{"compound": "SrCsCO₃F", "space_group": "P6̄m2", "method": "SevenNet-0 (machine-learned potential)", "remark": "without LO-TO splitting", "highest optical phonon frequency at Γ [1/cm]": 1394}
{"compound": "ZnBiBr", "space_group": "Cmcm", "method": "LDA", "incompressibility [GPa]": 26}
{"compound": "gold iridium oxide (AuIrO₂)", "space_group": "P6₃/mmc", "method": "PBEsol", "mean atomic volume [Å³/atom]": 12.9}
{"compound": "manganese niobium vanadium oxide (MnNbVO₆)", "space_group": "P1", "method": "r2SCAN", "remark": "doubtful: it includes the strain energy of another functional's geometry", "ΔH_f [eV atom⁻¹]": -2.58}